Simulation summary

compound, symmetry, system, theory, remark, substitutional energy [eV]
TiGeSe6, "P-1, triclinic", "zirconium dopant on a titanium site (Zr_Ti), 1/4 substitution", GGA-PBEsol, doubtful: it includes the strain energy of another functional's geometry, -0.50